First-principles data

Calculations on Re₂GaC (P-6m2) with rSCAN (remark: doubtful: it includes the strain energy of another functional's geometry) yield an energy relative to the P63/mmc structure of -159.3 meV/atom. With r²SCAN, we obtain for CaCuAs (P-62m) an energy relative to the P63/mmc structure of 107.9 meV/atom. Calculations on Mn3Sn (Fm-3m) with HSE (remark: not the ground state; doubtful: it includes the strain energy of another functional's geometry) yield an energy relative to the P63/mmc structure of 136.5 meV/atom. With vdW-DF3-opt1, we obtain for zinc-blende mercury selenide an energy relative to the P63/mmc structure of -105.4 meV/atom. With PET-OMAD-S (machine-learned potential), we obtain for wurtzite mercury telluride (P6₃mc) an energy relative to the P63/mmc structure of -113.8 meV/atom. Calculations on fcc palladium with GFN1-xTB (tight binding) yield an energy relative to the P63/mmc structure of -14.10 meV/atom. Calculations on Mg₂ZnAl (P4mm) with HSE (remark: doubtful: it includes the strain energy of another functional's geometry) yield an energy relative to the P63/mmc structure of -33.70 meV/atom.